Formula; Case; Method; Remark; Activation energy from the local Arrhenius slope for gaseous product desorption at 250 °C [eV]; Common logarithm of k_des in s⁻¹ for the volatile product at 250 °C
aminated m-HfO2(001) with 3.8 bridging NH2/nm² and 3.8 bridging OH/nm²; reaction O-H* + HfCl4 → O-HfCl3* + HCl, 1.06 nm² supercell, gas pressure 10 Pa; transition-state theory on optB88-vdW//r2SCAN+rVV10; "not checked against measurements; the slab has a lower form"; 0.51; 10.8